Calculated properties

rutile germanium dioxide [P4₂/mnm], arsenic at the germanium position complexed with antimony at the germanium position, lowest-energy configuration for each charge state by r2SCAN (remark: not checked against measurements) => lowest principal value of the elastic dipole (positive if it expands the crystal) (charge 0) 22.6 eV, middle principal value of the elastic dipole (positive if it expands the crystal) (charge 0) 26.8 eV, highest principal value of the elastic dipole (positive if it expands the crystal) (charge 0) 35.6 eV